Simulation summary

formula; system; theory; remark; ¹⁷O isotropic hyperfine coupling constant [MHz]; ¹⁷O dipolar hyperfine coupling T (A∥ = a_iso + 2T) [MHz]
alpha-quartz SiO2; O(i)-O(i) associate, charge -1, spin 1/2, about C1 symmetry, nucleus: O with 1 O at 1.31 Å and 1 Si at 2.03 Å, part of the defect and with the most spin; r2SCAN on HSE06 geometries; in a test radical the isotropic part was over 25% off the all-electron value; -68.7; -89.6